According to r2SCAN, orthorhombic Cs$_2$RuO$_4$ [Pnma] has a frequency of the most intense infrared-active mode of 769 cm-1, an IR intensity of the strongest mode of 654 km/mol per formula unit, a summed intensity of all IR-active modes per unit volume of 15.64 km/mol per Å³, an IR intensity ratio I$_{max}$/ΣI of 26 % and a highest Γ-point phonon frequency without LO–TO splitting of 846 cm-1.

According to r²SCAN+rVV10, orthorhombic GdO(NO$_3$) [Aem2] has a frequency of the most intense infrared-active mode of 1165 cm-1, an IR intensity of the strongest mode of 1176 km/mol per formula unit, a summed intensity of all IR-active modes per unit volume of 55.34 km/mol per Å³, an IR intensity ratio I$_{max}$/ΣI of 29 % and a highest Γ-point phonon frequency without LO–TO splitting of 1644 cm-1.